PBEsol run on Li at the Σ5 (310)[001] symmetric tilt grain boundary in bcc Mo, one solute atom per 0.78 nm² (remark: the same calculation in r2SCAN missed its lab check) finished: solute segregation energy to the lowest-energy site from a substitutional site in bulk Mo (negative if bound) = -0.26 eV
r2SCAN run on In segregant at the O-terminated Mo(110)/SiO2(0001) coincidence interface (SiO2 as α-quartz), minimum-energy interstitial site, 1 solute atom/1.19 nm², supercell matching 17:6 surface cells, rotation θ = 4.7°, ε(SiO2) = -0.9%, -4.3% (remark: not checked against measurements; an idealized interface, with no sites tried inside the SiO2; the partner has distorted) finished: segregation energy ΔE_seg from a bulk Mo substitutional site (negative if bound) = -0.88 eV
r2SCAN run on Co at the coincidence interface of Mo(110) with N-terminated TiN(111), substituting for Mo 2.9 Å from the interface plane, one solute atom per 0.98 nm², matched at 14:13 surface cells, rotated by 0.8°, TiN strained by 0.2% and -2.7% (remark: not checked against measurements; an idealized interface, with no sites tried inside the TiN) finished: segregation energy ΔE_seg from a bulk Mo substitutional site (negative if bound) = -0.26 eV
RPBE run on Ge-segregated Mo(110)/3C-SiC(111) coincidence interface, Si-terminated, Γ = 1/0.84 atoms/nm², 6:5 interface supercell, twisted by 19.5°, SiC lattice strained 2.3% and 0.2% (remark: not checked against measurements; an idealized interface, with no sites tried inside the SiC) finished: solute segregation energy to the lowest-energy site from a substitutional site in bulk Mo (negative if bound) = -0.41 eV